{"formula": "scandium aluminum phosphide (ScAlP2)", "sg": "P3m1", "xc": "PBEsol", "lowest q = 0 optical phonon frequency ν_opt (minus sign if imaginary) [cm^-1]": 66.80}